formula; symmetry; functional; result
Ni-Hg compound NiHg4; Im-3m, cubic; r2SCAN; "average QTAIM atomic volume of Ni 12.3 Å^3; average QTAIM atomic volume of Hg 24.9 Å^3"
Ca-Au-Zn compound Ca2Au5Zn4; Immm, orthorhombic; r2SCAN; "average QTAIM atomic volume of Ca 14.7 Å^3; average QTAIM atomic volume of Au 25.8 Å^3; average QTAIM atomic volume of Zn 15.3 Å^3"
CsRb2VCl6; P21/m; r²SCAN+U+rVV10; "average QTAIM atomic volume of Cs 37.3 Å^3; average QTAIM atomic volume of Rb 27.9 Å^3; average QTAIM atomic volume of V 9.3 Å^3; average QTAIM atomic volume of Cl 32.0 Å^3"
NaBiIn2Br6; P21/c; r²SCAN+rVV10; "average QTAIM atomic volume of Na 9.6 Å^3; average QTAIM atomic volume of Bi 21.7 Å^3; average QTAIM atomic volume of In 29.9 Å^3; average QTAIM atomic volume of Br 38.5 Å^3"
GdYH2Br4; P-6m2, hexagonal; r²SCAN+rVV10; "average QTAIM atomic volume of Gd 15.7 Å^3; average QTAIM atomic volume of Y 13.9 Å^3; average QTAIM atomic volume of H 7.6 Å^3; average QTAIM atomic volume of Br 33.4 Å^3"
Na3Li3CoBr8; R-3m; r²SCAN+U+rVV10; "average QTAIM atomic volume of Na 9.2 Å^3; average QTAIM atomic volume of Li 3.9 Å^3; average QTAIM atomic volume of Co 11.9 Å^3; average QTAIM atomic volume of Br 37.8 Å^3"
C19H16ClNO; P-1, triclinic; r²SCAN+rVV10; "average QTAIM atomic volume of C 10.2 Å^3; average QTAIM atomic volume of H 6.4 Å^3; average QTAIM atomic volume of O 14.2 Å^3; average QTAIM atomic volume of N 15.8 Å^3; average QTAIM atomic volume of Cl 30.3 Å^3"
PdAu2Ga4; C2/m; r2SCAN; "average QTAIM atomic volume of Pd 18.9 Å^3; average QTAIM atomic volume of Au 21.9 Å^3; average QTAIM atomic volume of Ga 15.3 Å^3"
Sr2La4Sb3O2; I4/mmm, tetragonal; r²SCAN+rVV10; "average QTAIM atomic volume of Sr 21.4 Å^3; average QTAIM atomic volume of La 23.5 Å^3; average QTAIM atomic volume of Sb 50.0 Å^3; average QTAIM atomic volume of O 15.1 Å^3"
Tl3YbS3; P21/m; r²SCAN+rVV10; "average QTAIM atomic volume of Tl 32.6 Å^3; average QTAIM atomic volume of Yb 14.4 Å^3; average QTAIM atomic volume of S 27.2 Å^3"
V-Cu compound V3Cu2; I4/mmm, tetragonal; r2SCAN; "average QTAIM atomic volume of V 12.2 Å^3; average QTAIM atomic volume of Cu 13.6 Å^3"
yttrium selenide (Y2Se3); C2/m, monoclinic; r²SCAN+rVV10; "average QTAIM atomic volume of Y 15.1 Å^3; average QTAIM atomic volume of Se 37.2 Å^3"